Calculated properties

DFT (r2SCAN) gives an O atom (bonded to 2 In and 1 Ga at 1.84 to 2.23 Å) in a-In–Ga–Zn–O with cation ratio In:Ga:Zn = 3:1:1 (quenched, defect-free, sample ID 3) (remark: such values missed their lab check; a learned potential made the glass) a quadrupole coupling C_Q of ¹⁷O of 5.96 MHz and a field-gradient asymmetry η of 0.53. ωB97M-V//ωB97X-D3(BJ) gives gaseous TiCl3(CO) (name: carbonyltrichlorotitanium) (remark: not checked against measurements) an adiabatic ionization energy of 8.32 eV. hybrid DFT (HSE06) gives a Na-on-Hf substitution (NaHf) in monoclinic hafnium(IV) oxide in No. 14 a distance from the Na atom to its nearest neighbour, O (charge +1) of 2.04 Å, a displacement of the Na atom from the lattice site (charge +1) of 0.68 Å, a distance from the Na atom to its nearest neighbour, O (charge 0) of 2.14 Å, a displacement of the Na atom from the lattice site (charge 0) of 0.27 Å, a distance from the Na atom to its nearest neighbour, O (charge -1) of 2.17 Å and a displacement of the Na atom from the lattice site (charge -1) of 0.20 Å. r2SCAN + a Boltzmann size-effect model predicts that the Li-Pd-In compound LiPdIn₂ in No. 225 (single-crystalline, (110) top surface, I ∥ [1-10], specularity parameter p = 0 at all surfaces) (remark: not checked against measurements; its bulk resistivity comes from a calculation that missed its lab check) has a square-wire resistivity at 295 K (5 nm wide) of 36.1 μΩ cm, a square-wire resistivity at 295 K (10 nm wide) of 22.6 μΩ cm and a square-wire resistivity at 295 K (20 nm wide) of 15.7 μΩ cm. ωB97M-V//ωB97X-D3(BJ) predicts that the gas-phase dissociation AlCl2(hfac)⁻ → AlCl2 + hfac⁻ (hfac: hexafluoroacetylacetonato) (remark: not checked against measurements) has a dissociation energy at 0 K of 4.85 eV. rev-vdW-DF2 gives atomic C adsorbed on Al/Ni-terminated NiAl(110) precovered with 8.5 CO per nm² (supercell area of 0.94 nm²) (remark: the surface itself rearranges) a shortest bond from adsorbate C to surface Al of 1.99 Å and a shortest bond from adsorbate C to surface Ni of 1.99 Å. DD-RSH-CAM predicts that Si on Pb's site in Pb2ZrTiO6 in R3m (on the 3a site with 9 O neighbours at a mean 2.77 Å) has a distance from the Si atom to its nearest neighbour, O (charge +2) of 1.60 Å, a displacement of the Si atom from the lattice site (charge +2) of 1.14 Å, a distance from the Si atom to its nearest neighbour, O (charge 0) of 1.75 Å and a displacement of the Si atom from the lattice site (charge 0) of 0.71 Å. scalar-relativistic PBE0 gives the He–Ag pair (neutral atoms, isolated) (head-on approach along the lowest potential curve found, at the stated c.m. energy) (remark: not checked against measurements) a distance of closest approach (at 1 eV) of 1.741 Å, a distance of closest approach (at 3 eV) of 1.418 Å, a distance of closest approach (at 10 eV) of 1.128 Å, a distance of closest approach (at 30 eV) of 0.883 Å, a distance of closest approach (at 100 eV) of 0.632 Å and a distance of closest approach (at 300 eV) of 0.4438 Å. ωB97X-D3(BJ) gives the transition state for the oxidative addition reaction Ir(CH₂CHCH₂)(CO)₃ + NH₃ → IrH(CH₂CHCH₂)(NH₂)(CO)₃ in the gas phase (on the singlet potential energy surface) a magnitude of the imaginary frequency of 1277 cm-1 and a total Hirshfeld charge on the first reactant's atoms of 0.07 e. r2SCAN-D4//PBE0-D3(BJ) predicts that the gas-phase reaction Ta(NtBu)(OEt)3 → Ta(NtBu)(OEt)2 + OEt (remark: not checked against measurements) has a bond dissociation enthalpy at 298 K of 453.4 kJ/mol. r2SCAN+rVV10 with HSE06 band edges gives a Si-on-B substitution (SiB) in h-boron nitride in No. 194 (Δμi = 0 for all elements, relative to the elemental phases) (remark: not converged with the cell's size; not checked against measurements) a formation energy with Fermi level in mid gap of 2.84 eV and a most stable charge with Fermi level in mid gap of 1 e. CCSD(T)//ωB97X-D3(BJ) predicts that the gas-phase ion-pair formation e⁻ + SiMe3(vinyl) → SiMe2(vinyl)⁺ + CH3⁻ + e⁻ (remark: not checked against measurements) has a thermochemical threshold energy at 0 K of 10.00 eV. hybrid DFT (HSE06) predicts that Ni at an interstitial site (Niᵢ) in 4H-carborundum in No. 186 (4H polytype, charge +1, spin 1/2, about Cs symmetry, nucleus: C with 4 Si at 1.88 to 1.89 Å, 4.74 Å from the atom with the most spin, mean of 2 alike) has a principal ¹³C hyperfine value (smallest in size) of 0.98 MHz, a principal ¹³C hyperfine value (middle in size) of 1.02 MHz, a principal ¹³C hyperfine value (largest in size) of 6.63 MHz and a core-polarization part of the isotropic ¹³C hyperfine coupling of -1.99 MHz. ωB97X-D3(BJ) gives gaseous Ni(CO)2(NMe3)⁻ (doublet, anion of: dicarbonyl(trimethylamine)nickel) (remark: more diffuse functions might bind the anion more; the ion is at best metastable) a Hirshfeld charge on the Ni atom of -0.24 e, a Hirshfeld charge on each carbonyl ligand of -0.40 e, a Hirshfeld charge on the trimethylamine ligand of 0.04 e, a Hirshfeld spin population on the Ni atom of 0.08, a Hirshfeld spin population on each carbonyl ligand of 0.41 and a Hirshfeld spin population on the trimethylamine ligand of 0.1. B2GP-PLYP-D3(BJ)//ωB97X-D3(BJ) predicts that the gas-phase dissociative electron attachment e⁻ + TiCl4(PMe3) → TiCl4⁻ + PMe3 (remark: not checked against measurements) has a thermochemical threshold energy at 0 K of -1.68 eV. ωB97X-D3(BJ) predicts that gaseous HfCl2(OEt)⁺ (singlet, cation of: dichloro(ethoxo)hafnium) has a zero-point energy of 1.997 eV. rev-vdW-DF2 gives an ordered monolayer of the thiol C12H10S (R-SH → RS* + ½ H2, R = biphenyl-4-yl) on pristine Au(111) (areal density 3.92 nm⁻², 2-molecule supercell) (remark: not checked against measurements; without the metal adatoms that real thiolates bind; without the herringbone reconstruction) a reaction energy per molecule (from the uncoated surface and the gas, negative if favourable) of -1.17 eV and a reaction energy per area (from the uncoated surface and the gas, negative if favourable) of -4.6 eV/nm². rev-vdW-DF2 predicts that CH₃CH₂CH₂(ads) on RhAl(110) with Al/Rh termination has a net Bader charge on the adsorbate of -0.19 e, a work function change on adsorption (one adsorbate per 1.01 nm²) of -0.40 eV and a highest harmonic wavenumber of the adsorbate of 3010 cm-1. rev-vdW-DF2 gives cyclo[CCHCHCHCH]* on Ir(111) a net Bader charge on the adsorbate of -0.27 e, a work function change on adsorption (one adsorbate per 1.03 nm²) of -0.92 eV and a highest harmonic wavenumber of the adsorbate of 3089 cm-1. HSE06 ΔSCF on r2SCAN+rVV10 geometries predicts that a surface O atom (bonded to 2 Ga, and to Ti of the adsorbate; 0.2 Å below the adsorbate-free surface's top heavy atom) beside intact adsorbed Ti(NMe2)4 on pristine surface of amorphous InGaZnO₄ (θ = 0.86 nm⁻²) (remark: its lab check passed, but had no case like this; one small patch, and a learned potential made the glass; at best metastable, as a reacted form is lower) has a core-level O 1s binding energy (from the vacuum level of the adsorbate-free surface, calibrated to one measured line) of 535.94 eV and a core-level O 1s binding-energy shift (relative to the substrate's own line) of -0.10 eV. rev-vdW-DF2 predicts that the BH₃/TiN(100) adsorption system with a bare substrate (adsorbed without dissociation, 0.86/nm²) (remark: the same calculation in r2SCAN+rVV10 missed its lab check; counts from the monomer, though the vapour can be largely dimers) has an adsorption energy (negative if bound) of -2.36 eV. r2SCAN+rVV10 predicts that the reaction Si-CH3 + HF → Si-F + CH4 of one molecule with one Si-CH3 bond in Si₂₂C₂₂O₃₃H₆₆ supercell representing low-k OSG (SiCOH) with one terminal methyl per Si (attack at the Si of one SiO3C1 unit, 1.84 Å bond taken as typical, leaving C attached to 3 H and 1 Si at 109°, 111° and 113° to this bond) (remark: this method missed its lab check on reaction energies; the glass is a bond-switching model) has a reaction energy (from the free gas and the empty glass, with the by-product removed to the gas, negative if favourable) of -1.59 eV. rev-vdW-DF2//r2SCAN+rVV10 predicts that the reaction HfCpCl3 → C5H4Cl3Hf* + H* (by C-H scission; HfCpCl3 = trichloro(cyclopentadienyl)hafnium) at a full inhibitor layer of (dimethylamino)trimethylsilane (bound by SiMe3(NMe2) → SiC5H14N* + ½ H2; 1.9 per nm²) on bare Ru(0001) surface (surface cell area 1.57 nm²) (remark: not checked against measurements; the inhibitors move aside, over an unknown barrier) has a reaction energy (from the separated reactants to the adsorbed products) of -0.87 eV. ωB97M-V//ωB97X-D3(BJ) predicts that ion-pair production in the gas phase (e + AsOCl₃ → AsOCl₂⁺ + Cl⁻ + e) (remark: not checked against measurements) has a thermochemical threshold energy at 0 K of 8.85 eV.